{"compound": "Bi3SbS4Br4", "space_group": "P1", "system": "+1.2% biaxial strain in the (100) plane", "method": "rVV10", "remark": "without LO-TO splitting", "highest optical phonon frequency at Γ [1/cm]": 292}
{"compound": "Li₅AlO₄ (pentalithium aluminate)", "space_group": "P2/m, no. 10", "method": "GGA-PBEsol", "remark": "without LO-TO splitting", "highest optical phonon frequency at Γ [1/cm]": 704}
{"compound": "NbRhCu₄", "space_group": "F4̄3m, no. 216", "method": "GGA-PBEsol", "remark": "without LO-TO splitting", "highest optical phonon frequency at Γ [1/cm]": 396}
{"compound": "YRu", "space_group": "Pm3̄m, no. 221", "method": "rev-vdW-DF2", "remark": "without LO-TO splitting", "highest optical phonon frequency at Γ [1/cm]": 164}
{"compound": "Hg₄SiGe₃Te₄", "space_group": "P3m1, no. 156", "system": "under biaxial strain of -2.25% in the (0001) plane", "method": "GGA-PBEsol", "remark": "without LO-TO splitting", "highest optical phonon frequency at Γ [1/cm]": 238}
{"compound": "CoZnSn₂O₆", "space_group": "R3, no. 146", "method": "r2SCAN meta-GGA", "remark": "without LO-TO splitting", "highest optical phonon frequency at Γ [1/cm]": 625}
{"compound": "In₃AlSb₂As₂", "space_group": "R3m, no. 160", "system": "under biaxial strain of +2.4% in the (0001) plane, other dimensions fixed", "method": "r2SCAN meta-GGA", "remark": "without LO-TO splitting", "highest optical phonon frequency at Γ [1/cm]": 337}
{"compound": "Mg₂CdZnSe₄", "space_group": "R3m, no. 160", "method": "r2SCAN meta-GGA", "remark": "without LO-TO splitting", "highest optical phonon frequency at Γ [1/cm]": 326}